bare zinc-blende ZnS(110), surface Zn atom (bonded to 3 S, and to Cl of the adsorbate; 0.3 Å below the adsorbate-free surface's top heavy atom) beside intact adsorbed SiMe3Cl, adsorbed at an areal density of 0.82/nm² / r²SCAN on r²SCAN+rVV10 geometries / Zn Bader charge (ground state) 0.95 e / net Bader charge of the core-ionized zinc atom, core-hole charge included 1.44 e